Simulation summary

## SiCl2OH adsorbed on Si-terminated Mo3Si(110) precovered with 11.8 O per nm², 1.35 nm² cell
rev-vdW-DF2 results
remark: the surface itself rearranges; the layer rearranges into a lower form than its reference
d_min(Si–Mo), adsorbate Si to surface Mo: 2.55 Å
nearest-neighbor distance from adsorbate Si to surface Si: 2.81 Å
d_min(Cl–Si), adsorbate Cl to surface Si: 2.33 Å
oxygen–hydrogen bond length in the adsorbate: 0.97 Å
oxygen–silicon bond length in the adsorbate: 1.64 Å
r_max(Si–Cl), adsorbate-internal bonds: 2.29 Å

## SiH3 adsorbed on Mo(321) precovered with 3.6 N(CH3)2 per nm², 1.11 nm² cell
rev-vdW-DF2 results
remark: an adsorbed state may be short-lived
d_min(Si–Mo), adsorbate Si to surface Mo: 2.52 Å
d_min(H–Mo), adsorbate H to surface Mo: 1.85 Å
r_max(Si–H), adsorbate-internal bonds: 1.77 Å